monoclinic Fe$_2$Pt$_3$Ni$_3$ (C2/m, no. 12), +2% biaxial strain in the (001) plane | GGA-PBE | atomic volume 13.5 A^3/atom
trigonal Ga$_5$Al$_3$Sb$_3$As$_5$ (P3m1, no. 156) | PBE+D3(BJ) (remark: doubtful: it includes the strain energy of another functional's geometry) | formation enthalpy -0.21 eV/atom
trigonal MgZn$_2$Te$_3$ (P3m1, no. 156), -1.6% biaxial strain in the (11-20) plane | HSE06@PBE | calculated band-gap energy 2.12 eV
orthorhombic HfNiSi$_2$ (Pmm2, no. 25), at 20 GPa | GGA-PBEsol | atomic volume 12.9 A^3/atom
hexagonal V$_6$BiSb (P$\bar{6}$m2, no. 187), +1% biaxial strain in the (11-20) plane | GGA-PBEsol | calculated band-gap energy 0.00 eV
trigonal GeSi$_2$ (P$\bar{3}$m1, no. 164), -2.4% uniaxial strain along [1-100] | Tersoff (force field) | atomic volume 20.6 A^3/atom
tetragonal MgGa$_2$GeN$_4$ (I$\bar{4}$, no. 82), +3% biaxial strain in the (110) plane, other dimensions held | GGA-PBEsol | softest optical mode frequency at q = 0 (negative if unstable) 192.6 cm⁻¹ | mean high-frequency relative permittivity 6.026
trigonal TiSiC$_2$ (P3m1, no. 156) | optB88-vdW (remark: doubtful) | harmonic average of the effective mass of holes over crystal directions 0.713 m0